Computed values

Task: estimate the PBE+D3(BJ) result for monoclinic ZrPtS4 in P2/c, no. 13 (1 GPa).
Answer: largest S–ligand distance in the first coordination shell 2.579 Å and relative change in volume ΔV/V_0 -2.658 %

Q: What does PBE+D3(BJ) give for trigonal TiAsCl in P3m1, no. 156?
A: The lattice parameter a is 3.456 Å, the lattice parameter c is 5.915 Å, the ρ_calc is 4.294 g/cm3, the average distance from each atom to its closest neighbor is 2.500 Å, the d_min(As–first shell) is 2.475 Å and the largest As–ligand distance in the first coordination shell is 2.475 Å.

Task: estimate the LAK result for Sc5Al2P7 in C2/m (+1% biaxial strain in the (010) plane).
Answer: density of states within about 0.4 eV of the Fermi energy 0.083 states/eV per atom

Q: What does WC give for monoclinic Al2TaCo3 in Cm, no. 8 (remark: doubtful: it includes the strain energy of another functional's geometry)?
A: The E_form is -0.23 eV atom⁻¹.

Task: estimate the LDA (VWN) result for cubic SZO.
Answer: theoretical band gap E_g 3.26 eV

Q: What does PET-OMAD-S+D3(BJ) (machine-learned potential) give for Al4Se3S in P3m1 (-1.5% biaxial strain in the (0001) plane)?
A: The frequency of the lowest Γ-point optical mode (negative values denote imaginary frequencies) is 30.11 cm^-1.

Q: What does PBEsol give for cubic molybdenum(VI) oxide (MoO3) in Pm-3m, no. 221?
A: The E_form is -1.89 eV atom⁻¹.
When MoO3 (orthorhombic MoO3 type, Pnma) is measured, the formation enthalpy is -180.3 kcal/mol (298 K).

Task: estimate the PBE0@PBE result for orthorhombic HfWO5 in Pmn21, no. 31 (+0.5% biaxial strain parallel to (010)).
Answer: theoretical E_g^dir 3.049 eV